Calculated properties

compound, functional, remark, result
cyclic adsorbate cyclo[CCHCHCHCHCH] on a Pt(111) slab, rev-vdW-DF2, -, shortest bond from adsorbate C to surface Pt 1.97 Å; longest C-C bond length within the adsorbate 1.47 Å
cyclo[CH2CH2CHCHCH2CHCHCH] on Si-terminated PtSi(011) (axes b < a < c), rev-vdW-DF2, the surface itself rearranges, shortest bond from adsorbate C to surface Pt 2.39 Å; shortest bond from adsorbate C to surface Si 1.92 Å; longest C-C bond length within the adsorbate 1.56 Å